When a neutral Sc vacancy (site 2 of 3) in Sc5Rh6Ga (space group Immm) (24-atom cell) is calculated with r2SCAN, the largest displacement of a host atom is 0.128 Å. We ran r2SCAN on the (100) surface of Cd2Hg2ZnS5 (space group I-4m2) (4.0 Å film) and found that its surface energy is 0.31 J/m². We ran MS2 on a substitutional vanadium impurity at the platinum site (next to 3 Se and 3 Te) in a sheet of Pt3Se4Te2 (sublattice concentration 1/9) and found that its total spin moment ms of the cell is 1 Bohr magnetons and its maximum local spin moment is 1.385 Bohr magnetons. When halite (NaCl) is calculated with PBEsol, the calculated largest energy gap near the Fermi level is 5.020 eV and the calculated electronic gap between occupied and empty levels is 5.020 eV. Experimentally, NaCl (Fm-3m) has a band gap of 8.75 eV (rock salt, mostly low-temperature values). When the (10-10) face of hexagonal Sc6FeSe2 (space group #189) (thickness t = 6.3 Å) is calculated with LDA, the calculated band gap Eg is 0.00 eV. When the point defect C(N) (site 3 of 3) in monoclinic Ga4N3P (space group #6) (sublattice concentration 1/12) is calculated with vdW-DF2 (remark: doubtful: it includes the strain energy of another functional's geometry), the substitution energy is 1.68 eV. We ran HSEsol on the (100) face of tetragonal YZnSn2 (space group #129) (thickness t = 6.5 Å) and found that its calculated band gap Eg is 0.00 eV. When the point defect As(Se) (next to 2 Ge and 1 Sn) in a sheet of ordered Sn0.5Ge0.5Se (sublattice concentration 1/16) is calculated with PBEsol (remark: doubtful), the electron work function is 4.50 eV. We ran PET-OMat-S (machine-learned potential) on the (100) face of tetragonal CoTi2Ge2 (space group #127) (thickness t = 9.1 Å) and found that its surface energy is 1.74 J/m². We ran r2SCAN on the (100) face of tetragonal CeCoSb2 (space group #129) (thickness t = 6.5 Å) (remark: doubtful) and found that its density of electronic states g(E) within roughly 0.2 eV on either side of the Fermi level is 0.810 states/eV per atom, its spin polarisation near the Fermi level is 12.44 % and its maximum local spin moment is 1.319 Bohr magnetons. When the neutral point defect Sc(Co) in cubic ScCo2 (space group #227) (periodic cell with 24 atoms) is calculated with BEEF-vdW, the density of electronic states g(E) within roughly 0.4 eV on either side of the Fermi level is 1.132 states/eV per atom, the spin polarisation near the Fermi level is -39.53 %, the total spin moment ms of the cell is 11.32 Bohr magnetons and the maximum local spin moment is 1.124 Bohr magnetons. When trigonal Ta4CrMo5C4N6 (space group #156) (dopants on mutually distant sites) is calculated with r2SCAN (remark: doubtful: the cells may differ in a second way, such as a distortion that only some of them made, so their differences needn't come from the stated change), the energy change ΔE on forming the pair from isolated defects is 0.213 eV. We ran PBEsol on hexagonal TiBiSe2 (space group #187) and found that its calculated band gap Eg is 0.00 eV. When CoRhAs2S2 (space group P21) is calculated with LDA, the energy of mixing ΔE_mix (reference states: RhAsS and CoAsS, both in space group P213) is 16.82 meV atom⁻¹. When the point defect Sr(Sc) in AlB2-type ScB2 (25% Sr substitution) is calculated with r2SCAN, the a-axis lattice constant is 3.209 Å, the c is 3.728 Å, the ⟨d⟩ from the doped site to its 12 NNs is 2.667 Å and the volume change per atom is 10.46 %. When the neutral point defect Be(i) in tetragonal BaBe2N2 (space group #140) (periodic cell with 30 atoms) is calculated with r2SCAN, the largest displacement of a host atom is 0.230 Å. When the (010) face of orthorhombic CrCo5 (space group #38) (thickness t = 3.7 Å) is calculated with r2SCAN (remark: doubtful), the electron work function is 4.51 eV. When the point defect S(Se) in orthorhombic Cs2Li2ZrSe4 (space group #21) (sublattice concentration 1/16) is calculated with PBEsol, the substitution energy is -0.27 eV. We ran r2SCAN on the (001) face of orthorhombic Ti2Rh (space group #63) (thickness t = 6.5 Å) and found that its electron work function is 4.37 eV. We ran HSE06 on Pu4Bi3Sb (space group Pm-3m) and found that its calculated band gap Eg is 0.00 eV. We ran PBEsol on the (10-10) face of hexagonal YbAgBi (space group #186) (thickness t = 8.3 Å) and found that its surface energy is 0.92 J/m². When the point defect Ag(Pt) in rhombohedral Pt2CuIn4 (space group #166) (sublattice concentration 1/8) is calculated with r2SCAN+SOC, the substitution energy is 1.43 eV. We ran r2SCAN on the neutral point defect Pt(As) in hexagonal LaPtAs (space group #194) (periodic cell with 36 atoms) and found that its average outward breathing displacement of the defect's nearest neighbours is 0.080 Å and its largest displacement of a host atom is 0.097 Å. We ran LDA on the (10-10) face of trigonal NiAl5 (space group #164) (thickness t = 9.8 Å) and found that its calculated band gap Eg is 0.00 eV.